Simulation summary

compound  symmetry  system  functional  remark  result
HfO₂  P4₂/nmc, No. 137  scandium substitutional on hafnium (Sc_Hf)  HSE06  -  minimum Sc–O interatomic distance in charge state +1 2.00 Å; magnitude of the Sc displacement from its lattice site for defect charge +1 0.30 Å; minimum Sc–O interatomic distance in charge state -1 2.08 Å; magnitude of the Sc displacement from its lattice site for defect charge -1 0.01 Å
cubic In₂O₃  -  scandium substitutional on indium (Sc_In), Wyckoff 24d, CN = 6 (O), d_avg = 2.19 Å  DD-RSH-CAM  this charge state isn't settled  minimum Sc–O interatomic distance in charge state +2 2.07 Å; magnitude of the Sc displacement from its lattice site for defect charge +2 0.22 Å
ZrO₂  Pca2₁, No. 29  scandium substitutional on zirconium (Sc_Zr)  DD-RSH-CAM  -  minimum Sc–O interatomic distance in charge state +1 2.01 Å; magnitude of the Sc displacement from its lattice site for defect charge +1 0.29 Å; minimum Sc–O interatomic distance in charge state -1 2.07 Å; magnitude of the Sc displacement from its lattice site for defect charge -1 0.03 Å
ordered Mg₀.₅Zn₀.₅O  Pmc2₁, No. 26  scandium substitutional on magnesium (Sc_Mg), ordered phase of the alloy  r²SCAN  -  minimum Sc–O interatomic distance in charge state +1 2.00 Å; magnitude of the Sc displacement from its lattice site for defect charge +1 0.04 Å
rutile SnO₂  P4₂/mnm, No. 136  scandium substitutional on tin (Sc_Sn)  DD-RSH-CAM  -  minimum Sc–O interatomic distance in charge state +1 1.97 Å; magnitude of the Sc displacement from its lattice site for defect charge +1 0.29 Å; minimum Sc–O interatomic distance in charge state 0 2.01 Å; magnitude of the Sc displacement from its lattice site for defect charge 0 0.16 Å; minimum Sc–O interatomic distance in charge state -1 2.11 Å; magnitude of the Sc displacement from its lattice site for defect charge -1 0.00 Å
zircon-type ZrSiO₄  -  scandium substitutional on zirconium (Sc_Zr)  DD-RSH-CAM  -  minimum Sc–O interatomic distance in charge state +1 2.03 Å; magnitude of the Sc displacement from its lattice site for defect charge +1 0.26 Å; minimum Sc–O interatomic distance in charge state -1 2.16 Å; magnitude of the Sc displacement from its lattice site for defect charge -1 0.00 Å
ZnInGaO₄  R3m, No. 160  scandium substitutional on indium (Sc_In)  r²SCAN  this charge state isn't settled  minimum Sc–O interatomic distance in charge state +1 2.12 Å; magnitude of the Sc displacement from its lattice site for defect charge +1 0.03 Å
HfZrO4  Cmmm  Sc on Hf's site  DD-RSH-CAM  -  minimum Sc–O interatomic distance in charge state +1 1.99 Å; magnitude of the Sc displacement from its lattice site for defect charge +1 0.29 Å; minimum Sc–O interatomic distance in charge state 0 2.03 Å; magnitude of the Sc displacement from its lattice site for defect charge 0 0.14 Å; minimum Sc–O interatomic distance in charge state -1 2.12 Å; magnitude of the Sc displacement from its lattice site for defect charge -1 0.00 Å
corundum (Al₂O₃)  -  scandium substitutional on aluminum (Sc_Al)  DD-RSH-CAM  this charge state isn't settled  minimum Sc–O interatomic distance in charge state +2 1.90 Å; magnitude of the Sc displacement from its lattice site for defect charge +2 0.26 Å; minimum Sc–O interatomic distance in charge state +1 1.97 Å; magnitude of the Sc displacement from its lattice site for defect charge +1 0.11 Å; minimum Sc–O interatomic distance in charge state 0 1.98 Å; magnitude of the Sc displacement from its lattice site for defect charge 0 0.10 Å
anatase TiO₂  -  scandium substitutional on titanium (Sc_Ti)  DD-RSH-CAM  -  minimum Sc–O interatomic distance in charge state -1 2.04 Å; magnitude of the Sc displacement from its lattice site for defect charge -1 0.00 Å